Simulation summary

[r²SCAN+U shifted to the HSE06 gap] tavorite Li2FeV(PO4)2F2: E_onset (direct absorption, α = 1/μm) = 2.81 eV, calculated offset of the absorption onset above the band gap = 0.04 eV, E_onset (direct absorption, α = 10/μm) = 4.02 eV, direct optical absorption coefficient α at λ = 589 nm = 0.00 per μm, ideal PCE at 0.5 μm absorber thickness (direct transitions only) = 4.6 %
[DFT-r2SCAN] cubic Zr2IrCu (Fm-3m): imaginary part of the interband dielectric function at 0.5 eV = 87, imaginary part of the interband dielectric function at 0.75 eV = 57, imaginary part of the interband dielectric function at 1 eV = 35, imaginary part of the interband dielectric function at 1.25 eV = 29, imaginary part of the interband dielectric function at 1.5 eV = 22, imaginary part of the interband dielectric function at 2 eV = 8.8